DFT results

SrGa2Se4 [Cccm] was studied in r²SCAN, where its ρ equals 4.73 g/cm³, its formation energy ΔE_cp relative to the most competing phases equals 6 meV per atom and its cohesive energy per atom equals 3.75 eV atom⁻¹.